Compound	Case	Theory	Remark	Result
elementary step CHC* + * → CH* + C* on Cu(111)	-	optB88-vdW//rev-vdW-DF2	the same calculation in rev-vdW-DF2 missed its lab check; the saddle has no imaginary mode on a rigid slab	transition-state energy relative to the adsorbed reactant 2.80 eV
fragmentation of adsorbed Al(N(CH3)2)3 into surface-bound Al(N(CH3)2)2 and N(CH3)2 species on the (110) face of IrAl terminated by aluminum and iridium	-	RPBE//rev-vdW-DF2	-	transition-state energy relative to the adsorbed reactant 0.95 eV; Ea,app (from the gas-phase reactant) -0.15 eV
SiH3CH2CHCH2* dissociation to SiH2CH2CHCH2* + H* on Si-terminated PtSi(011) (cell axes ordered b < a < c)	-	RPBE//rev-vdW-DF2	the saddle has no imaginary mode on a rigid slab; the barrier may be too low, as DFT didn't follow the whole path	transition-state energy relative to the adsorbed reactant 0.63 eV; Ea,app (from the gas-phase reactant) -0.17 eV
the reaction Al(N(CH3)2)I* → AlI* + N(CH3)2* on Al-terminated Al3Ta(110)	-	r²SCAN+rVV10//rev-vdW-DF2	the same calculation in rev-vdW-DF2 missed its lab check	transition-state energy relative to the adsorbed reactant 1.27 eV
splitting of surface-bound SiH2OC(CH3)(CHC(CH3)(O)) into surface-bound acac and SiH2 fragments on the CoSi2(111) slab terminated by silicon	acac: acetylacetonate	optB88-vdW//rev-vdW-DF2	the same calculation in rev-vdW-DF2 missed its lab check	transition-state energy relative to the adsorbed reactant 0.74 eV
H loss from SiH3N(CH3)2* to give SiH2N(CH3)2* and H* on Si-terminated C49-TiSi2(021) (a axis shortest, b axis longest)	-	r²SCAN+rVV10//rev-vdW-DF2	the same calculation in rev-vdW-DF2 missed its lab check; the surface itself rearranges	transition-state energy relative to the adsorbed reactant 0.08 eV; Ea,app (from the gas-phase reactant) -1.29 eV
the reaction CHCHCHCHCC* → CCHCHCHCC* + H* on Si-terminated tetragonal WSi2(112)	-	r²SCAN+rVV10//rev-vdW-DF2	the same calculation in rev-vdW-DF2 missed its lab check; the surface itself rearranges	transition-state energy relative to the adsorbed reactant 1.27 eV
the reaction chain-C6* → CCCCC* + C* on Ni/Si-terminated NiSi(111)	chain-C6: a chain of bare carbon atoms	rev-vdW-DF2	this method missed its lab check; the surface itself rearranges	transition-state energy relative to the adsorbed reactant 1.87 eV
dissociation of Ni(cyclo[CCHCHCHCH])(NO)* into Ni(NO)* and cyclo[CCHCHCHCH]* on Al/Ni-terminated NiAl(110)	-	r²SCAN+rVV10//rev-vdW-DF2	the same calculation in rev-vdW-DF2 missed its lab check; the barrier may be too low, as DFT didn't follow the whole path; DFT didn't follow the whole path	transition-state energy relative to the adsorbed reactant 1.72 eV
the reaction HCOOH* → HCOO* + H* on Mo(110) precovered with 10.7 F per nm²	1.12 nm² cell	rev-vdW-DF2	this method missed its lab check on clean surfaces' barriers; the layer rearranges into a higher form than its reference, and a lower one may exist; the layer has a lower arrangement that the search missed; the barrier may be too high, as the path starts above the reactants' lowest state	transition-state energy relative to the adsorbed reactant 0.82 eV; reverse activation barrier from the separately adsorbed products 1.85 eV
CCOH(a) → CCO(a) + H(a) on the Ir(211) facet	-	RPBE//rev-vdW-DF2	-	transition-state energy relative to the adsorbed reactant 1.24 eV
the reaction CHNH2* → CNH2* + H* on Si-terminated hexagonal MoSi2(10-11)	-	optB88-vdW//rev-vdW-DF2	the same calculation in rev-vdW-DF2 missed its lab check	transition-state energy relative to the adsorbed reactant 0.73 eV